Simulation summary

According to HSE06+D3(BJ), a 2D sheet of CuBi in #51 (1-layer) has an electron work function of 4.0 eV.

At the r2SCAN+SOC level, a 2D sheet of Nb₂RhS₆ in #12 (1-layer) shows a theoretical band-gap energy of 0.0 eV.

When bulk NiAl (CsCl structure, Pm-3m) is measured, the band gap is 0 eV (metallic, no gap). According to r2SCAN meta-GGA, the (11-20) surface of NiAl in P3m1 (6.8 Å film) has a theoretical band-gap energy of 0.0 eV.

According to r2SCAN meta-GGA, In₂PAs in #160 has a lattice constant a of 4.247 Å and a unit cell dimension c of 83.26 Å.

At the r2SCAN meta-GGA level, the (100) surface of Fe2NiGa in I4/mmm (3.5 Å film) shows a N(E) within ~0.2 eV of E_F of 0.661 states/eV per atom, a spin polarization near E_F of -45.51 % and a highest spin magnetic moment among all atomic sites of 2.926 μB.

At the r2SCAN meta-GGA level, the (110) surface of La5SiTe4 in I4/m (14.2 Å film) shows a specific surface energy of 0.6 J m⁻².

At the DFT (PBEsol) level, substitutional gold on the rhodium site in Mg₃YRhNi₇ in #160 (1-in-4 replacement) shows a substitutional energy of -0.1 eV.

At the PBEsol+SOC level, a slab model of the (001) surface of Cr₂TeO₆ (≈9-Å-thick layer) shows a net magnetization of 0.4 μB/atom.

At the BEEF-vdW level, the (100) surface of SrIn8 in I4/mmm (4.9 Å film) (remark: doubtful) shows a N(E) within ~0.2 eV of E_F of 0.887 states/eV per atom.

According to LC-ωPBE, a neutral vacant chlorine site in Cs₂MoCl₄I₂ in #139 (supercell size: 36 atoms) has a cell spin magnetic moment of 9 μB and a highest spin magnetic moment among all atomic sites of 2.011 μB.

At the TM level, Ti₅Sb in #65 shows a N(E) within ~0.2 eV of E_F of 1.145 states/eV per atom.

According to DFT (PBEsol), substitutional platinum on the palladium site (site 1 of 2) in RhPd₃ in #139 (1-in-24 replacement) has a substitutional energy of -0.2 eV.

According to DFT (PBEsol), the (100) face of V₅Al₃ in #139 (thickness t = 3.7 Å) has a specific surface energy of 2.1 J m⁻².

According to PET-OMAD-S (machine-learned potential), Pd₃AsSe in #12 has an isotropic shear modulus μ (Hill approximation) of 27.18 GPa, a Hill-averaged Young's modulus of 74.79 GPa, a Hill-averaged Poisson ratio of 0.376, a speed of sound (longitudinal, polycrystalline) of 3.904 km s⁻¹, a transverse sound velocity v_t of the polycrystalline aggregate of 1.740 km s⁻¹ and a Debye temperature from elastic constants of 225.1 K.

According to BEEF-vdW, Ba₂AuCu in #26 has a N(E) within ~0.4 eV of E_F of 0.681 states/eV per atom.

According to HSE12s, the (001) face of ScCuSe₂ in #12 (thickness t = 11.7 Å) (remark: doubtful: it includes the strain energy of another functional's geometry) has a specific surface energy of 0.2 J m⁻².

At the r2SCAN meta-GGA level, Hf₃CuGa₃ in #12 shows an E_f of -0.5 eV atom⁻¹.

According to HLE17, substitutional iron on the phosphorus site in Ag₃PSe₄ in #31 (1-in-4 replacement) has a cell spin magnetic moment of 3.004 μB and a highest spin magnetic moment among all atomic sites of 3.136 μB.

According to r2SCAN meta-GGA, Cd₂Al₇GeAs₈S₂ in #160 (intermediate pair) has a lattice constant a of 8.093 Å, a unit cell dimension c of 49.72 Å and a shortest Ge···Ge pair distance d_min of 5.684 Å.

According to r2SCAN meta-GGA, the (110) surface of LaZn4 in Cmcm (5.3 Å film) (remark: doubtful) has a N(E) within ~0.2 eV of E_F of 0.502 states/eV per atom.

At the HSE06 hybrid DFT level, substitutional gold on the iridium site in IrAg₂CuAl₄ in #156 (1-in-4 replacement) shows a substitutional energy of 1.1 eV.

According to r2SCAN+SOC, substitutional silicon on the arsenic site in In₄NPAs₂ in #111 (1-in-8 replacement) has a N(E) within ~0.4 eV of E_F of 0.188 states/eV per atom.

According to HSE06 hybrid DFT, substitutional rubidium on the cesium site (8-fold site) in Cs₃MnH₅ in #140 (1-in-12 replacement) has a lattice constant a of 8.353 Å, a unit cell dimension c of 12.62 Å, a ⟨d_NN⟩ (dopant site, 8-fold coordination) of 3.130 Å and a change in average atomic volume of -1.151 %.

According to DFT (PBEsol), a neutral carbon interstitial defect in LaScNi₂Sn₂ in #12 (24-atom host supercell, chemical potentials taken from the elemental phases) has a ΔE_f of 1.6 eV.